First-principles data

When GaAlN2 (R3m) (+0.5% [11-20] uniaxial strain) is calculated with PBEsol on HSE06 bands+SOC, the electron mobility at 300 K (across the stress, on average) is 1421 cm²/(V s), the hole mobility at 300 K (mean over directions) is 73.86 cm²/(V s), the hole mobility at 300 K (along the stress) is 65.60 cm²/(V s) and the hole mobility at 300 K (across the stress, on average) is 77.99 cm²/(V s). Measurements on Al0.5Ga0.5N (alloy, P63mc) find an electron mobility of 74 cm²/(V s) (film, 4.4e+18 carriers per cm³, n-type, Si-In co-doped). Measurements on Al0.5Ga0.5N (alloy, wurtzite, P63mc) find a hole mobility of 2.7 cm²/(V s) (film, 2.2e+17 carriers per cm³, p-type, Mg-doped, on AlN/sapphire template). When GeZr2O6 (Cm) is calculated with r2SCAN meta-GGA, the formation energy is -2.92 eV per atom. We ran TASK on GeHfO3 (R3m) and found that its hole mass (harmonic mean over directions) is 1.697 m_e. We ran GGA-PBEsol on Cu3TaS4 (copper tantalum sulfide) (P-43m) and found that its formation energy is -0.53 eV per atom.